Computed values

With r2SCAN+rVV10, we obtain for a surface Al atom (bonded to 6 Al, and to C of the adsorbate; 0.5 Å above the adsorbate-free surface's top heavy atom) beside the adsorbed product of the step Pt(MeCp)Me3 → Pt(MeCp)Me2* + Me* on clean Al(111) surface (coverage 0.91 per nm²) (remark: the product may have lower forms) a shortest bond length Al-Al of 2.87 Å, a longest bond length Al-Al of 2.90 Å and a bond length Al-C (to the adsorbate) of 2.01 Å.